Relaxed structures from a DFT study of Zr(CH3NCH2)(N(CH3)2)2Cp adsorbed on Al-terminated D023-ZrAl3(110)

They can include metastable forms and reference structures, such as a clean host or a free molecule. Learned potentials proposed many of the starting structures, and made any amorphous part.

A slab (Al110C11H22N3Zr31), relaxed in rev-vdW-DF2 with the first 80 atoms held:
177
Lattice="16.5987 0 0 -7.5872 14.7631 0 0 0 27.5" pbc="T T F"
Al 8.299 0 6
Al 15.389 0.738 6
Al 5.881 1.476 6
Al 12.971 2.215 6
Al 3.462 2.953 6
Al 10.552 3.691 6
Al 1.044 4.429 6
Al 8.134 5.167 6
Al -1.375 5.905 6
Al 5.715 6.643 6
Al -3.794 7.382 6
Al 3.296 8.12 6
Al 10.386 8.858 6
Al 0.878 9.596 6
Al 7.968 10.334 6
Al -1.541 11.072 6
Al 5.549 11.81 6
Al -3.959 12.549 6
Al 3.131 13.287 6
Al -6.378 14.025 6
Al 3.546 0.37 7.417
Zr 10.692 1.2 7.417
Zr 1.07 1.753 7.417
Al 8.216 2.583 7.417
Al -1.292 3.323 7.417
Zr 5.854 4.153 7.417
Zr 12.831 4.705 7.417
Al 3.379 5.535 7.417
Al 10.47 6.275 7.417
Zr 1.017 7.105 7.417
Zr 7.994 7.658 7.417
Al -1.458 8.488 7.417
Al 5.633 9.228 7.417
Zr -3.82 10.058 7.417
Zr 3.157 10.611 7.417
Al 10.303 11.441 7.417
Al 0.796 12.181 7.417
Zr 7.942 13.011 7.417
Zr -1.68 13.563 7.417
Al 5.466 14.393 7.417
Al 8.299 0 8.834
Al 15.389 0.738 8.834
Al 5.881 1.476 8.834
Al 12.971 2.215 8.834
Al 3.462 2.953 8.834
Al 10.552 3.691 8.834
Al 1.044 4.429 8.834
Al 8.134 5.167 8.834
Al -1.375 5.905 8.834
Al 5.715 6.643 8.834
Al -3.794 7.382 8.834
Al 3.296 8.12 8.834
Al 10.386 8.858 8.834
Al 0.878 9.596 8.834
Al 7.968 10.334 8.834
Al -1.541 11.072 8.834
Al 5.549 11.81 8.834
Al -3.959 12.549 8.834
Al 3.131 13.287 8.834
Al -6.378 14.025 8.834
Zr 3.488 0.276 10.25
Al 10.634 1.106 10.25
Al 1.127 1.846 10.25
Zr 8.273 2.676 10.25
Zr -1.349 3.229 10.25
Al 5.797 4.059 10.25
Al 12.889 4.799 10.25
Zr 3.436 5.629 10.25
Zr 10.413 6.182 10.25
Al 0.96 7.012 10.25
Al 8.051 7.752 10.25
Zr -1.401 8.582 10.25
Zr 5.576 9.134 10.25
Al -3.877 9.964 10.25
Al 3.214 10.704 10.25
Zr 10.36 11.534 10.25
Zr 0.738 12.087 10.25
Al 7.885 12.917 10.25
Al -1.623 13.657 10.25
Zr 5.523 14.487 10.25
Al 3.466 2.953 11.533
Al 8.296 0.001 11.559
Al 1.042 4.427 11.58
Al -1.382 5.907 11.579
Al 12.802 7.381 11.587
Al 10.389 8.858 11.582
Al 7.974 10.333 11.583
Al 5.554 11.809 11.581
Al 3.132 13.279 11.578
Al 15.382 0.743 11.718
Al 5.884 1.48 11.654
Al 12.997 2.205 11.72
Al 10.535 3.692 11.719
Al 8.132 5.164 11.679
Al 5.688 6.654 11.722
Al 3.293 8.124 11.697
Al 0.854 9.613 11.72
Al -1.527 11.073 11.727
Al -3.966 12.569 11.734
Al -6.351 14.014 11.727
Zr 10.715 1.161 13.016
Zr 1.084 1.764 13.048
Zr 0.986 7.097 13.037
Zr 5.854 4.155 13.06
Zr 12.834 4.706 13.06
Zr 7.973 7.659 13.064
Zr -3.832 10.049 13.057
Zr 3.165 10.625 13.051
Zr 7.949 12.993 13.051
Zr -1.654 13.599 13.072
Al 8.28 2.646 13.261
Al 3.431 5.655 13.35
Al 3.558 0.354 13.424
Al -1.337 3.239 13.4
Al 10.403 6.154 13.352
Al -1.427 8.566 13.406
Al 10.358 11.522 13.419
Al 0.754 12.105 13.412
Al 5.534 14.453 13.392
Al 5.557 9.093 13.511
Al 3.447 3.013 14.125
Al 8.335 0.009 14.18
Al 1.034 4.438 14.223
Al -1.392 5.9 14.225
Al 12.783 7.375 14.236
Al 10.372 8.845 14.224
Al 7.957 10.32 14.229
Al 5.56 11.797 14.226
Al 3.151 13.289 14.224
Al 15.391 0.735 14.549
Al 5.96 1.634 14.503
Al 8.06 5.233 14.512
Al 3.229 8.139 14.49
Al 13.002 2.178 14.552
Al 10.628 3.572 14.633
Al 0.847 9.606 14.552
Al -1.534 11.081 14.555
Al -3.957 12.588 14.568
Al -6.341 14.032 14.561
Al 5.676 6.511 14.754
H 8.782 2.785 16.202
C 9.447 3.67 16.345
H 3.703 4.832 16.341
H 10.306 6.188 16.348
N 8.621 4.905 16.404
H 4.044 0.898 16.46
N 5.947 1.901 16.549
H 3.941 2.657 16.712
N 5.399 6.061 16.736
H 3.311 6.521 16.695
H -1.282 14.563 16.726
C 9.384 6.041 16.94
H 8.793 6.964 16.866
H 7.747 0.82 16.961
C 4.528 1.758 16.964
Zr 6.69 4.14 17.041
C 3.989 5.688 16.974
H 5.021 8.114 17.14
C 6.665 0.753 17.157
H 10.01 3.526 17.286
H 6.718 7.623 17.341
C 5.679 7.299 17.498
H 4.439 1.586 18.049
H 3.792 5.442 18.031
H 9.681 5.874 17.988
H 6.502 0.706 18.247
H 5.495 7.175 18.578
H 9.225 4.243 19.107
H 7.848 1.969 19.187
C 7.417 2.963 19.231
C 8.146 4.169 19.194
C 7.239 5.246 19.302
H 7.5 6.3 19.305
C 6.044 3.29 19.392
C 5.937 4.699 19.436
H 5.225 2.589 19.517
H 5.021 5.259 19.594

A slab (Al110C11H22N3Zr31), relaxed in rev-vdW-DF2 with the first 80 atoms held:
177
Lattice="16.5987 0 0 -7.5872 14.7631 0 0 0 27.5" pbc="T T F"
Al 8.299 0 6
Al 15.389 0.738 6
Al 5.881 1.476 6
Al 12.971 2.215 6
Al 3.462 2.953 6
Al 10.552 3.691 6
Al 1.044 4.429 6
Al 8.134 5.167 6
Al -1.375 5.905 6
Al 5.715 6.643 6
Al -3.794 7.382 6
Al 3.296 8.12 6
Al 10.386 8.858 6
Al 0.878 9.596 6
Al 7.968 10.334 6
Al -1.541 11.072 6
Al 5.549 11.81 6
Al -3.959 12.549 6
Al 3.131 13.287 6
Al -6.378 14.025 6
Al 3.546 0.37 7.417
Zr 10.692 1.2 7.417
Zr 1.07 1.753 7.417
Al 8.216 2.583 7.417
Al -1.292 3.323 7.417
Zr 5.854 4.153 7.417
Zr 12.831 4.705 7.417
Al 3.379 5.535 7.417
Al 10.47 6.275 7.417
Zr 1.017 7.105 7.417
Zr 7.994 7.658 7.417
Al -1.458 8.488 7.417
Al 5.633 9.228 7.417
Zr -3.82 10.058 7.417
Zr 3.157 10.611 7.417
Al 10.303 11.441 7.417
Al 0.796 12.181 7.417
Zr 7.942 13.011 7.417
Zr -1.68 13.563 7.417
Al 5.466 14.393 7.417
Al 8.299 0 8.834
Al 15.389 0.738 8.834
Al 5.881 1.476 8.834
Al 12.971 2.215 8.834
Al 3.462 2.953 8.834
Al 10.552 3.691 8.834
Al 1.044 4.429 8.834
Al 8.134 5.167 8.834
Al -1.375 5.905 8.834
Al 5.715 6.643 8.834
Al -3.794 7.382 8.834
Al 3.296 8.12 8.834
Al 10.386 8.858 8.834
Al 0.878 9.596 8.834
Al 7.968 10.334 8.834
Al -1.541 11.072 8.834
Al 5.549 11.81 8.834
Al -3.959 12.549 8.834
Al 3.131 13.287 8.834
Al -6.378 14.025 8.834
Zr 3.488 0.276 10.25
Al 10.634 1.106 10.25
Al 1.127 1.846 10.25
Zr 8.273 2.676 10.25
Zr -1.349 3.229 10.25
Al 5.797 4.059 10.25
Al 12.889 4.799 10.25
Zr 3.436 5.629 10.25
Zr 10.413 6.182 10.25
Al 0.96 7.012 10.25
Al 8.051 7.752 10.25
Zr -1.401 8.582 10.25
Zr 5.576 9.134 10.25
Al -3.877 9.964 10.25
Al 3.214 10.704 10.25
Zr 10.36 11.534 10.25
Zr 0.738 12.087 10.25
Al 7.885 12.917 10.25
Al -1.623 13.657 10.25
Zr 5.523 14.487 10.25
Al 8.293 0.012 11.58
Al 5.89 1.479 11.642
Al 3.454 2.96 11.577
Al 1.036 4.428 11.583
Al -1.379 5.9 11.586
Al -3.789 7.373 11.584
Al 10.389 8.858 11.577
Al 7.968 10.333 11.579
Al 5.545 11.816 11.554
Al 3.128 13.29 11.64
Al 15.377 0.747 11.717
Al 12.975 2.198 11.708
Al 10.528 3.692 11.717
Al 8.122 5.174 11.664
Al 5.686 6.67 11.713
Al 3.304 8.118 11.719
Al 0.867 9.614 11.728
Al -1.521 11.066 11.716
Al -3.967 12.559 11.716
Al -6.353 14.016 11.719
Zr 5.81 4.165 13.01
Zr 1 7.099 13.05
Zr 8 7.667 13.045
Zr -3.822 10.037 13.046
Zr 7.955 12.993 13.037
Zr -1.666 13.577 13.03
Zr 10.671 1.185 13.064
Zr 1.079 1.76 13.052
Zr 12.813 4.678 13.076
Zr 3.182 10.633 13.059
Al 8.22 2.637 13.262
Al 5.503 14.428 13.303
Al 3.537 0.321 13.447
Al -1.338 3.238 13.393
Al 3.406 5.63 13.401
Al -1.413 8.56 13.402
Al 5.587 9.141 13.404
Al 10.362 11.511 13.405
Al 0.805 12.153 13.429
Al 10.385 6.11 13.513
Al 3.456 2.979 14.228
Al 1.035 4.429 14.233
Al -1.394 5.895 14.233
Al 12.789 7.357 14.23
Al 10.39 8.835 14.221
Al 7.982 10.33 14.227
Al 5.579 11.788 14.174
Al 0.719 14.741 14.304
Al 5.894 1.568 14.439
Al 8.042 5.146 14.418
Al 15.377 0.726 14.542
Al 12.993 2.149 14.504
Al 5.685 6.652 14.549
Al -1.515 11.068 14.528
Al -3.953 12.558 14.538
Al 3.201 13.412 14.471
Al -6.355 14.017 14.548
Al 3.295 8.131 14.554
Al 0.872 9.619 14.553
Al 10.515 3.51 14.72
H 7.742 2.401 16.023
C 7.065 1.544 16.224
H -1.521 13.883 16.222
N 7.835 0.274 16.288
H 5.247 14.63 16.337
N 3.346 13.674 16.481
H 5.324 12.863 16.561
N 10.333 3.318 16.716
H 3.378 11.553 16.669
H 1.762 12.267 16.748
H 9.698 5.362 16.783
C -0.616 13.992 16.847
Zr 9.774 0.955 16.947
H 12.077 4.549 16.949
H -0.108 13.019 16.863
C 4.772 13.78 16.854
H 8.377 4.165 16.959
H 12.384 2.804 17.069
C 2.806 12.417 17.057
H 6.521 1.725 17.169
C 9.425 4.38 17.216
C 11.658 3.596 17.323
H 4.922 13.904 17.939
H -0.939 14.26 17.868
H 2.861 12.385 18.156
H 9.486 4.498 18.31
H 11.584 3.663 18.422
H 7.429 1.355 19.14
H 0.88 13.616 19.051
C 1.438 14.545 19.124
C 8.483 1.091 19.17
C 2.841 14.659 19.227
C 10.767 1.264 19.303
C 9.555 2.002 19.289
H 3.542 13.836 19.278
H 11.772 1.665 19.412
H 9.458 3.074 19.405

A slab (Al110C11H22N3Zr31), relaxed in rev-vdW-DF2 with the first 80 atoms held:
177
Lattice="16.5987 0 0 -7.5872 14.7631 0 0 0 27.5" pbc="T T F"
Al 8.299 0 6
Al 15.389 0.738 6
Al 5.881 1.476 6
Al 12.971 2.215 6
Al 3.462 2.953 6
Al 10.552 3.691 6
Al 1.044 4.429 6
Al 8.134 5.167 6
Al -1.375 5.905 6
Al 5.715 6.643 6
Al -3.794 7.382 6
Al 3.296 8.12 6
Al 10.386 8.858 6
Al 0.878 9.596 6
Al 7.968 10.334 6
Al -1.541 11.072 6
Al 5.549 11.81 6
Al -3.959 12.549 6
Al 3.131 13.287 6
Al -6.378 14.025 6
Al 3.546 0.37 7.417
Zr 10.692 1.2 7.417
Zr 1.07 1.753 7.417
Al 8.216 2.583 7.417
Al -1.292 3.323 7.417
Zr 5.854 4.153 7.417
Zr 12.831 4.705 7.417
Al 3.379 5.535 7.417
Al 10.47 6.275 7.417
Zr 1.017 7.105 7.417
Zr 7.994 7.658 7.417
Al -1.458 8.488 7.417
Al 5.633 9.228 7.417
Zr -3.82 10.058 7.417
Zr 3.157 10.611 7.417
Al 10.303 11.441 7.417
Al 0.796 12.181 7.417
Zr 7.942 13.011 7.417
Zr -1.68 13.563 7.417
Al 5.466 14.393 7.417
Al 8.299 0 8.834
Al 15.389 0.738 8.834
Al 5.881 1.476 8.834
Al 12.971 2.215 8.834
Al 3.462 2.953 8.834
Al 10.552 3.691 8.834
Al 1.044 4.429 8.834
Al 8.134 5.167 8.834
Al -1.375 5.905 8.834
Al 5.715 6.643 8.834
Al -3.794 7.382 8.834
Al 3.296 8.12 8.834
Al 10.386 8.858 8.834
Al 0.878 9.596 8.834
Al 7.968 10.334 8.834
Al -1.541 11.072 8.834
Al 5.549 11.81 8.834
Al -3.959 12.549 8.834
Al 3.131 13.287 8.834
Al -6.378 14.025 8.834
Zr 3.488 0.276 10.25
Al 10.634 1.106 10.25
Al 1.127 1.846 10.25
Zr 8.273 2.676 10.25
Zr -1.349 3.229 10.25
Al 5.797 4.059 10.25
Al 12.889 4.799 10.25
Zr 3.436 5.629 10.25
Zr 10.413 6.182 10.25
Al 0.96 7.012 10.25
Al 8.051 7.752 10.25
Zr -1.401 8.582 10.25
Zr 5.576 9.134 10.25
Al -3.877 9.964 10.25
Al 3.214 10.704 10.25
Zr 10.36 11.534 10.25
Zr 0.738 12.087 10.25
Al 7.885 12.917 10.25
Al -1.623 13.657 10.25
Zr 5.523 14.487 10.25
Al 8.295 0.001 11.576
Al 5.882 1.477 11.584
Al 3.466 2.951 11.58
Al 1.046 4.433 11.582
Al -1.378 5.905 11.568
Al 12.801 7.382 11.565
Al 10.385 8.855 11.58
Al 7.968 10.337 11.579
Al 5.545 11.808 11.582
Al 3.126 13.286 11.581
Al 15.394 0.734 11.685
Al 12.994 2.207 11.728
Al 10.553 3.692 11.693
Al 8.15 5.163 11.724
Al 5.695 6.653 11.723
Al 3.306 8.114 11.719
Al 0.857 9.608 11.724
Al -1.526 11.062 11.727
Al -3.973 12.556 11.724
Al -6.354 14.01 11.721
Zr 10.697 1.185 13.042
Zr 1.091 1.768 13.039
Zr 1.004 7.097 13.049
Zr 7.983 7.682 13.036
Zr 7.936 12.988 13.043
Zr 5.845 4.152 13.056
Zr 12.823 4.704 13.091
Zr -3.834 10.04 13.055
Zr 3.155 10.625 13.052
Zr -1.672 13.577 13.056
Al 8.282 2.702 13.336
Al 10.377 6.154 13.346
Al 3.508 0.3 13.402
Al -1.364 3.211 13.433
Al 3.419 5.618 13.397
Al -1.42 8.562 13.415
Al 5.573 9.161 13.396
Al 10.347 11.511 13.409
Al 0.747 12.106 13.407
Al 5.53 14.511 13.449
Al 8.309 0.013 14.212
Al 5.894 1.487 14.229
Al 3.472 2.962 14.227
Al 1.039 4.428 14.228
Al -1.375 5.89 14.194
Al 12.776 7.367 14.193
Al 10.367 8.838 14.221
Al 7.959 10.326 14.226
Al 5.543 11.819 14.228
Al 3.142 13.298 14.224
Al 15.456 0.697 14.454
Al 3.298 8.119 14.549
Al 10.594 3.592 14.592
Al 5.68 6.671 14.553
Al 0.856 9.606 14.56
Al -1.532 11.063 14.562
Al -3.972 12.556 14.554
Al -6.349 14.014 14.553
Al 8.04 5.255 14.695
Al 12.963 2.254 14.758
H 8.174 2.599 16.159
N 9.907 3.778 16.503
C 9.103 5.039 16.465
H 9.787 5.907 16.462
H 13.171 0.074 16.704
H -1.52 3.112 16.679
H -2.01 6.586 16.731
H 9.571 1.695 16.788
N 13.15 2.205 16.809
C 9.03 2.65 16.857
H 11.567 0.782 16.978
H 15.106 1.363 16.971
H 12.469 7.987 16.977
C 12.631 0.881 17.236
C 14.568 2.301 17.218
N 12.663 5.905 17.308
H -2.051 4.933 17.359
H 8.467 5.108 17.37
Zr 11.868 4.003 17.455
C -2.5 5.932 17.487
H 10.988 7.179 17.538
C 12.082 7.191 17.644
H 8.62 2.77 17.873
H 12.758 0.716 18.318
H 14.677 2.459 18.306
H -2.209 6.314 18.489
H 12.332 7.495 18.683
H 10.502 1.697 19.272
H 9.264 4.106 19.34
C 10.974 2.659 19.456
C 10.325 3.921 19.49
C 12.347 2.88 19.726
H 13.115 2.117 19.808
C 11.291 4.91 19.786
C 12.546 4.269 19.925
H 11.101 5.976 19.878
H 13.494 4.753 20.146

A slab (Al110C11H22N3Zr31), relaxed in rev-vdW-DF2 with the first 80 atoms held:
177
Lattice="16.5987 0 0 -7.5872 14.7631 0 0 0 27.5" pbc="T T F"
Al 8.299 0 6
Al 15.389 0.738 6
Al 5.881 1.476 6
Al 12.971 2.215 6
Al 3.462 2.953 6
Al 10.552 3.691 6
Al 1.044 4.429 6
Al 8.134 5.167 6
Al -1.375 5.905 6
Al 5.715 6.643 6
Al -3.794 7.382 6
Al 3.296 8.12 6
Al 10.386 8.858 6
Al 0.878 9.596 6
Al 7.968 10.334 6
Al -1.541 11.072 6
Al 5.549 11.81 6
Al -3.959 12.549 6
Al 3.131 13.287 6
Al -6.378 14.025 6
Al 3.546 0.37 7.417
Zr 10.692 1.2 7.417
Zr 1.07 1.753 7.417
Al 8.216 2.583 7.417
Al -1.292 3.323 7.417
Zr 5.854 4.153 7.417
Zr 12.831 4.705 7.417
Al 3.379 5.535 7.417
Al 10.47 6.275 7.417
Zr 1.017 7.105 7.417
Zr 7.994 7.658 7.417
Al -1.458 8.488 7.417
Al 5.633 9.228 7.417
Zr -3.82 10.058 7.417
Zr 3.157 10.611 7.417
Al 10.303 11.441 7.417
Al 0.796 12.181 7.417
Zr 7.942 13.011 7.417
Zr -1.68 13.563 7.417
Al 5.466 14.393 7.417
Al 8.299 0 8.834
Al 15.389 0.738 8.834
Al 5.881 1.476 8.834
Al 12.971 2.215 8.834
Al 3.462 2.953 8.834
Al 10.552 3.691 8.834
Al 1.044 4.429 8.834
Al 8.134 5.167 8.834
Al -1.375 5.905 8.834
Al 5.715 6.643 8.834
Al -3.794 7.382 8.834
Al 3.296 8.12 8.834
Al 10.386 8.858 8.834
Al 0.878 9.596 8.834
Al 7.968 10.334 8.834
Al -1.541 11.072 8.834
Al 5.549 11.81 8.834
Al -3.959 12.549 8.834
Al 3.131 13.287 8.834
Al -6.378 14.025 8.834
Zr 3.488 0.276 10.25
Al 10.634 1.106 10.25
Al 1.127 1.846 10.25
Zr 8.273 2.676 10.25
Zr -1.349 3.229 10.25
Al 5.797 4.059 10.25
Al 12.889 4.799 10.25
Zr 3.436 5.629 10.25
Zr 10.413 6.182 10.25
Al 0.96 7.012 10.25
Al 8.051 7.752 10.25
Zr -1.401 8.582 10.25
Zr 5.576 9.134 10.25
Al -3.877 9.964 10.25
Al 3.214 10.704 10.25
Zr 10.36 11.534 10.25
Zr 0.738 12.087 10.25
Al 7.885 12.917 10.25
Al -1.623 13.657 10.25
Zr 5.523 14.487 10.25
Al 8.291 0 11.538
Al 1.053 4.426 11.517
Al 3.461 2.961 11.634
Al -1.379 5.904 11.574
Al -3.793 7.386 11.578
Al 10.386 8.853 11.587
Al 7.969 10.328 11.584
Al 5.55 11.807 11.581
Al 3.134 13.28 11.578
Al 15.377 0.743 11.719
Al 5.885 1.484 11.654
Al 12.994 2.2 11.714
Al 10.551 3.691 11.699
Al 8.142 5.154 11.708
Al 5.693 6.652 11.722
Al 3.305 8.113 11.719
Al 0.858 9.614 11.721
Al -1.528 11.072 11.724
Al -3.97 12.572 11.73
Al -6.354 14.021 11.728
Zr 10.706 1.171 13.027
Zr 1.073 1.776 13.048
Zr 5.842 4.157 13.029
Zr 12.841 4.716 13.037
Zr 0.985 7.109 13.03
Zr 7.973 7.63 13.065
Zr -3.834 10.057 13.052
Zr 3.167 10.607 13.059
Zr 7.942 12.991 13.05
Zr -1.661 13.594 13.067
Al 8.272 2.666 13.343
Al 3.403 5.61 13.319
Al -1.371 3.221 13.403
Al 10.412 6.177 13.423
Al -1.423 8.581 13.405
Al 10.354 11.523 13.418
Al 0.75 12.086 13.408
Al 5.524 14.456 13.399
Al 3.572 0.417 13.485
Al 5.561 9.075 13.518
Al 0.959 4.445 14.091
Al 0.743 14.745 14.139
Al -1.398 5.921 14.219
Al 12.79 7.386 14.223
Al 10.365 8.848 14.234
Al 7.962 10.303 14.228
Al 5.556 11.785 14.224
Al 3.147 13.276 14.225
Al 3.47 3.074 14.428
Al 5.972 1.633 14.501
Al 10.577 3.66 14.499
Al 15.389 0.731 14.553
Al 12.976 2.194 14.551
Al 8.183 5.133 14.636
Al 3.268 8.08 14.558
Al 0.861 9.599 14.559
Al -1.539 11.082 14.559
Al -3.964 12.594 14.557
Al -6.346 14.037 14.55
Al 5.688 6.474 14.735
H 2.236 5.233 15.93
H 8.306 2.337 16.245
N 6.259 1.777 16.538
N 3.24 3.396 16.476
H 8.045 0.606 16.565
H 1.273 2.587 16.598
C 7.524 5.216 16.57
N 6.199 5.874 16.662
H -1.674 14.441 16.667
H 2.571 1.403 16.759
C 7.7 1.628 16.828
H 7.454 4.113 16.838
C 2.816 4.778 16.76
H 3.682 5.489 16.851
H 4.487 0.673 17.01
C 2.276 2.426 17.03
H 6.913 7.84 17.011
Zr 5.309 3.856 17.122
C 5.574 0.612 17.153
H 8.208 5.62 17.336
C 6.257 7.095 17.495
H 5.253 7.538 17.575
H 2.224 4.853 17.682
H 7.93 1.762 17.899
H 2.206 2.505 18.128
H 5.795 0.53 18.231
H 6.655 6.898 18.504
H 4.231 1.743 19.353
H 6.886 2.211 19.432
C 4.713 2.717 19.369
C 6.106 2.965 19.394
C 4.054 3.966 19.391
H 2.981 4.117 19.425
C 6.307 4.366 19.415
H 7.271 4.868 19.444
C 5.032 4.988 19.406
H 4.832 6.054 19.44
